DD-RSH-CAM predicts that Fe at the Ga position in CuAu-ordered GaAlAs$_2$ (P$\bar{4}$m2, tetragonal) (atomically ordered alloy) (remark: this method missed its lab check on levels) has a zero phonon line (electron capture at charge 0) of 1.45 eV, a relaxation energy (electron capture at charge 0) of 0.13 eV, a mean phonon energy (electron capture at charge 0) of 36 meV, a lower bound on the Huang Rhys factor (electron capture at charge 0) of 3.6, a classical barrier to nonradiative capture (electron capture at charge 0) of 3.43 eV and an emission peak if radiative (electron capture at charge 0) of 1.32 eV.

HSE06 gives W on Nb's site in ferroelectric LiNbO3 (R3c) (remark: a less sure level; a charge may not be stable) a zero phonon line (hole capture at charge 0) of 4.33 eV, a relaxation energy (hole capture at charge 0) of 1.03 eV, a mean phonon energy (hole capture at charge 0) of 85 meV, a lower bound on the Huang Rhys factor (hole capture at charge 0) of 12.1, a classical barrier to nonradiative capture (hole capture at charge 0) of 2.67 eV and an emission peak if radiative (hole capture at charge 0) of 3.31 eV.

HSE06 predicts that Mg on Ga's site in GaAl7N8 (Cm) (an ordered alloy) (remark: not checked against measurements) has a zero phonon line (electron capture at charge 0) of 4.59 eV, a relaxation energy (electron capture at charge 0) of 0.69 eV, a mean phonon energy (electron capture at charge 0) of 75 meV, a lower bound on the Huang Rhys factor (electron capture at charge 0) of 9.2, a classical barrier to nonradiative capture (electron capture at charge 0) of 5.52 eV and an emission peak if radiative (electron capture at charge 0) of 3.90 eV.

DD-RSH-CAM gives Sn on Se's site in γ-InSe (R3m) (on the 3a site with 3 In neighbours at a mean 2.65 Å) a zero phonon line (hole capture at charge -1) of 0.86 eV, a relaxation energy (hole capture at charge -1) of 0.20 eV, a mean phonon energy (hole capture at charge -1) of 12 meV, a lower bound on the Huang Rhys factor (hole capture at charge -1) of 15.8, a classical barrier to nonradiative capture (hole capture at charge -1) of 0.57 eV and an emission peak if radiative (hole capture at charge -1) of 0.67 eV.

r2SCAN with HSE06 band edges predicts that Bi at the Hf position in hafnium zirconium oxide (HfZrO$_4$) (Cmmm, orthorhombic) (remark: this method missed its lab check on levels) has a zero phonon line (electron capture at charge +1) of 3.27 eV, a relaxation energy (electron capture at charge +1) of 1.14 eV, a mean phonon energy (electron capture at charge +1) of 80 meV, a lower bound on the Huang Rhys factor (electron capture at charge +1) of 14.2, a classical barrier to nonradiative capture (electron capture at charge +1) of 1.00 eV and an emission width at 300 K (electron capture at charge +1) of 0.74 eV.

DD-RSH-CAM predicts that Co at the Si position in GeSi$_3$ (P$\bar{4}$m2, tetragonal) (chemically ordered alloy, 1c position with a first shell of 4 Si at a mean radius of 2.36 Å) (remark: this method missed its lab check on levels) has a zero phonon line (electron capture at charge 0) of 0.53 eV, a relaxation energy (electron capture at charge 0) of 0.10 eV, a mean phonon energy (electron capture at charge 0) of 29 meV, a lower bound on the Huang Rhys factor (electron capture at charge 0) of 3.3, a classical barrier to nonradiative capture (electron capture at charge 0) of 0.47 eV and an emission peak if radiative (electron capture at charge 0) of 0.43 eV.

r2SCAN with HSE06 band edges predicts that an interstitial Au atom in alpha-GaN (remark: a lower state may be missing) has a zero phonon line (hole capture at charge 0) of 3.04 eV, a relaxation energy (hole capture at charge 0) of 1.33 eV, a mean phonon energy (hole capture at charge 0) of 40 meV, a classical barrier to nonradiative capture (hole capture at charge 0) of 0.55 eV and an emission width at 300 K (hole capture at charge 0) of 0.67 eV.

DD-RSH-CAM predicts that Ba at the Si position in beta-Si$_3$N$_4$ (P6$_3$/m, hexagonal) (remark: a charge may not be stable) has a zero phonon line (electron capture at charge -1) of 3.86 eV, a relaxation energy (electron capture at charge -1) of 1.00 eV, a mean phonon energy (electron capture at charge -1) of 100 meV, a lower bound on the Huang Rhys factor (electron capture at charge -1) of 10.0, a classical barrier to nonradiative capture (electron capture at charge -1) of 2.04 eV and an emission peak if radiative (electron capture at charge -1) of 2.86 eV.

DD-RSH-CAM gives Ge at the S position in 2H-MoS$_2$ (P6$_3$/mmc, hexagonal) a zero phonon line (hole capture at charge -2) of 0.96 eV, a relaxation energy (hole capture at charge -2) of 0.10 eV, a mean phonon energy (hole capture at charge -2) of 25 meV, a lower bound on the Huang Rhys factor (hole capture at charge -2) of 4.0, a classical barrier to nonradiative capture (hole capture at charge -2) of 1.87 eV and an emission peak if radiative (hole capture at charge -2) of 0.86 eV.

r2SCAN with HSE06 band edges predicts that an interstitial Fe atom in cubic BAs (F$\bar{4}$3m, cubic) (remark: a lower state may be missing) has a zero phonon line (electron capture at charge +1) of 1.39 eV, a relaxation energy (electron capture at charge +1) of 0.08 eV and an emission width at 300 K (electron capture at charge +1) of 0.15 eV.

r2SCAN+rVV10 with HSE06 band edges predicts that B on P's site in In4AsP3 (P-43m) (an ordered alloy) has a zero phonon line (hole capture at charge -2) of 0.59 eV, a relaxation energy (hole capture at charge -2) of 0.22 eV, a mean phonon energy (hole capture at charge -2) of 23 meV, a lower bound on the Huang Rhys factor (hole capture at charge -2) of 9.8, a classical barrier to nonradiative capture (hole capture at charge -2) of 0.15 eV and an emission width at 300 K (hole capture at charge -2) of 0.26 eV.

DD-RSH-CAM predicts that interstitial Cu in wurtzite CdS (P63mc) (remark: a lower state may be missing; this method missed its lab check on levels) has a zero phonon line (electron capture at charge +2) of 2.45 eV, a relaxation energy (electron capture at charge +2) of 0.47 eV, a mean phonon energy (electron capture at charge +2) of 26 meV, a lower bound on the Huang Rhys factor (electron capture at charge +2) of 18.3, a classical barrier to nonradiative capture (electron capture at charge +2) of 2.07 eV and an emission peak if radiative (electron capture at charge +2) of 1.98 eV.

DD-RSH-CAM predicts that As at the N position in Si$_2$ON$_2$ (Cmc2$_1$, orthorhombic) has a zero phonon line (electron capture at charge +1) of 6.20 eV, a relaxation energy (electron capture at charge +1) of 1.09 eV, a mean phonon energy (electron capture at charge +1) of 75 meV, a lower bound on the Huang Rhys factor (electron capture at charge +1) of 14.6, a classical barrier to nonradiative capture (electron capture at charge +1) of 5.99 eV and an emission peak if radiative (electron capture at charge +1) of 5.11 eV.

DD-RSH-CAM predicts that Al at the Ge position in hexagonal GeO$_2$ (remark: this method missed its lab check on levels) has a zero phonon line (electron capture at charge 0) of 5.17 eV, a relaxation energy (electron capture at charge 0) of 1.70 eV, a mean phonon energy (electron capture at charge 0) of 69 meV, a lower bound on the Huang Rhys factor (electron capture at charge 0) of 24.5, a classical barrier to nonradiative capture (electron capture at charge 0) of 1.76 eV and an emission peak if radiative (electron capture at charge 0) of 3.47 eV.

DD-RSH-CAM predicts that Ta on Al's site in In3AlAs4 (P-43m) (an ordered alloy) has a zero phonon line (electron capture at charge +2) of 0.68 eV, a relaxation energy (electron capture at charge +2) of 0.10 eV, a mean phonon energy (electron capture at charge +2) of 25 meV, a lower bound on the Huang Rhys factor (electron capture at charge +2) of 4.1, a classical barrier to nonradiative capture (electron capture at charge +2) of 0.83 eV and an emission peak if radiative (electron capture at charge +2) of 0.58 eV.

HSE06 predicts that Ag at the In position in bixbyite In$_2$O$_3$ (24d site, 6-fold O coordination, mean distance 2.19 Å) has a zero phonon line (electron capture at charge +1) of 1.87 eV, a relaxation energy (electron capture at charge +1) of 0.80 eV, a mean phonon energy (electron capture at charge +1) of 51 meV, a lower bound on the Huang Rhys factor (electron capture at charge +1) of 15.7, a classical barrier to nonradiative capture (electron capture at charge +1) of 0.36 eV and an emission peak if radiative (electron capture at charge +1) of 1.07 eV.

HSE06 gives Au on Zn's site in zinc-blende ZnSe (F-43m) (remark: a charge may not be stable) a zero phonon line (electron capture at charge 0) of 1.62 eV, a relaxation energy (electron capture at charge 0) of 0.21 eV, a mean phonon energy (electron capture at charge 0) of 25 meV, a lower bound on the Huang Rhys factor (electron capture at charge 0) of 8.3, a classical barrier to nonradiative capture (electron capture at charge 0) of 2.39 eV and an emission peak if radiative (electron capture at charge 0) of 1.41 eV.

r2SCAN with HSE06 band edges predicts that an interstitial Pt atom in zirconium oxide (ZrO$_2$) (P4$_2$/nmc, tetragonal) (remark: a lower state may be missing; an unsure finite-size correction) has a zero phonon line (electron capture at charge +4) of 2.88 eV, a relaxation energy (electron capture at charge +4) of 1.57 eV, a mean phonon energy (electron capture at charge +4) of 64 meV, a lower bound on the Huang Rhys factor (electron capture at charge +4) of 24.3, a classical barrier to nonradiative capture (electron capture at charge +4) of 0.27 eV and an emission width at 300 K (electron capture at charge +4) of 0.81 eV.

DD-RSH-CAM gives an interstitial W atom in trigonal Te (remark: an unsure finite-size correction; a lower state may be missing; this method missed its lab check on levels) a zero phonon line (hole capture at charge 0) of 0.24 eV, a relaxation energy (hole capture at charge 0) of 0.12 eV, a mean phonon energy (hole capture at charge 0) of 13 meV, a lower bound on the Huang Rhys factor (hole capture at charge 0) of 9.1 and a classical barrier to nonradiative capture (hole capture at charge 0) of 0.03 eV.

r2SCAN with HSE06 band edges predicts that Mo on Si's site in HfSiO4 (I41/amd) has a zero phonon line (hole capture at charge 0) of 3.78 eV, a relaxation energy (hole capture at charge 0) of 1.07 eV, a mean phonon energy (hole capture at charge 0) of 85 meV, a lower bound on the Huang Rhys factor (hole capture at charge 0) of 12.6, a classical barrier to nonradiative capture (hole capture at charge 0) of 1.73 eV and an emission width at 300 K (hole capture at charge 0) of 0.74 eV.

r2SCAN+rVV10 with HSE06 band edges gives an interstitial Co atom in h-BN (P6$_3$/mmc, hexagonal) (remark: a lower state may be missing) a zero phonon line (hole capture at charge 0) of 3.98 eV, a relaxation energy (hole capture at charge 0) of 0.91 eV, a mean phonon energy (hole capture at charge 0) of 81 meV, a lower bound on the Huang Rhys factor (hole capture at charge 0) of 11.2, a classical barrier to nonradiative capture (hole capture at charge 0) of 2.61 eV and an emission width at 300 K (hole capture at charge 0) of 0.66 eV.

r2SCAN+rVV10 with HSE06 band edges predicts that an interstitial Mo atom in zinc telluride (ZnTe) (F$\bar{4}$3m, cubic) (remark: a lower state may be missing) has a zero phonon line (hole capture at charge 0) of 1.31 eV, a relaxation energy (hole capture at charge 0) of 0.20 eV, a mean phonon energy (hole capture at charge 0) of 17 meV, a lower bound on the Huang Rhys factor (hole capture at charge 0) of 11.5, a classical barrier to nonradiative capture (hole capture at charge 0) of 1.53 eV and an emission width at 300 K (hole capture at charge 0) of 0.24 eV.

r2SCAN with HSE06 band edges + a polaron self-interaction correction predicts that Y at the Ti position in cubic SrTiO$_3$ (remark: this method missed its lab check on levels) has a zero phonon line (electron capture at charge 0) of 2.96 eV, a relaxation energy (electron capture at charge 0) of 1.20 eV, a mean phonon energy (electron capture at charge 0) of 61 meV, a lower bound on the Huang Rhys factor (electron capture at charge 0) of 19.7, a classical barrier to nonradiative capture (electron capture at charge 0) of 0.65 eV and an emission width at 300 K (electron capture at charge 0) of 0.70 eV.

r2SCAN with HSE06 band edges gives Re at the Si position in α-quartz SiO$_2$ (P3$_2$21, trigonal) a zero phonon line (electron capture at charge +1) of 3.90 eV, a relaxation energy (electron capture at charge +1) of 1.32 eV, a mean phonon energy (electron capture at charge +1) of 84 meV, a classical barrier to nonradiative capture (electron capture at charge +1) of 1.25 eV and an emission width at 300 K (electron capture at charge +1) of 0.82 eV.

HSE06 gives Au at the Cd position in zinc-blende CdTe a zero phonon line (electron capture at charge 0) of 1.19 eV, a relaxation energy (electron capture at charge 0) of 0.13 eV, an emission peak if radiative (electron capture at charge 0) of 1.06 eV and an emission width at 300 K (electron capture at charge 0) of 0.20 eV.

DD-RSH-CAM predicts that H at the Se position in GeAsSe (Pnna, orthorhombic) (remark: a charge may not be stable; this method missed its lab check on levels) has a zero phonon line (electron capture at charge +1) of 1.29 eV, a relaxation energy (electron capture at charge +1) of 0.73 eV, a mean phonon energy (electron capture at charge +1) of 12 meV, a lower bound on the Huang Rhys factor (electron capture at charge +1) of 63.4, a classical barrier to nonradiative capture (electron capture at charge +1) of 0.11 eV and an emission peak if radiative (electron capture at charge +1) of 0.56 eV.

DD-RSH-CAM predicts that Sn at the Se position in 2H-MoSe$_2$ has a zero phonon line (electron capture at charge 0) of 0.76 eV, a relaxation energy (electron capture at charge 0) of 0.12 eV, a mean phonon energy (electron capture at charge 0) of 22 meV, a lower bound on the Huang Rhys factor (electron capture at charge 0) of 5.6, a classical barrier to nonradiative capture (electron capture at charge 0) of 0.81 eV and an emission peak if radiative (electron capture at charge 0) of 0.63 eV.

r2SCAN+rVV10 with HSE06 band edges predicts that an interstitial Zn atom in α-As$_2$Se$_3$ (remark: a lower state may be missing) has a zero phonon line (hole capture at charge 0) of 1.14 eV, a relaxation energy (hole capture at charge 0) of 0.47 eV, a mean phonon energy (hole capture at charge 0) of 14 meV, a lower bound on the Huang Rhys factor (hole capture at charge 0) of 33.2, a classical barrier to nonradiative capture (hole capture at charge 0) of 0.24 eV and an emission width at 300 K (hole capture at charge 0) of 0.37 eV.

r2SCAN with HSE06 band edges predicts that Cl at the C position in B$_4$C (Cm, monoclinic) (at the 2a Wyckoff position with 4 B nearest neighbours, average distance 1.56 Å) has a zero phonon line (hole capture at charge 0) of 2.20 eV, a relaxation energy (hole capture at charge 0) of 0.26 eV, a mean phonon energy (hole capture at charge 0) of 76 meV, a classical barrier to nonradiative capture (hole capture at charge 0) of 3.58 eV and an emission width at 300 K (hole capture at charge 0) of 0.35 eV.

DD-RSH-CAM predicts that interstitial As in zinc-blende GaSb (F-43m) (remark: an unsure finite-size correction; a lower state may be missing; a charge may not be stable; this method missed its lab check on levels) has a zero phonon line (electron capture at charge 0) of 0.52 eV, a relaxation energy (electron capture at charge 0) of 0.15 eV, a mean phonon energy (electron capture at charge 0) of 20 meV, a lower bound on the Huang Rhys factor (electron capture at charge 0) of 7.5, a classical barrier to nonradiative capture (electron capture at charge 0) of 0.22 eV and an emission peak if radiative (electron capture at charge 0) of 0.37 eV.

HSE06 predicts that Ba at the Ga position in zinc indium gallium oxide (ZnInGaO$_4$) (R3m, rhombohedral) (remark: not checked against measurements) has a zero phonon line (electron capture at charge 0) of 1.81 eV, a relaxation energy (electron capture at charge 0) of 1.01 eV, a mean phonon energy (electron capture at charge 0) of 47 meV, a lower bound on the Huang Rhys factor (electron capture at charge 0) of 21.7, a classical barrier to nonradiative capture (electron capture at charge 0) of 0.16 eV and an emission peak if radiative (electron capture at charge 0) of 0.80 eV.

DD-RSH-CAM gives interstitial Mn in wurtzite ZnO (P63mc) (remark: a lower state may be missing; this method missed its lab check on levels) a zero phonon line (electron capture at charge +3) of 3.04 eV, a relaxation energy (electron capture at charge +3) of 1.79 eV, a mean phonon energy (electron capture at charge +3) of 62 meV, a lower bound on the Huang Rhys factor (electron capture at charge +3) of 29.1, a classical barrier to nonradiative capture (electron capture at charge +3) of 0.22 eV and an emission peak if radiative (electron capture at charge +3) of 1.25 eV.